With PET-MAD-S 1.6 (machine-learned potential), we obtain for C₃NTi₄ in Pm-3m ([001] axis strained uniaxially by +3%) a lowest zone-center optical phonon frequency (negative if imaginary) of 220.9 cm^-1.

Calculations on TiAlN2 in P3m1 with PET-OMat-S (machine-learned potential) yield an elastic modulus C44 of 73.23 GPa.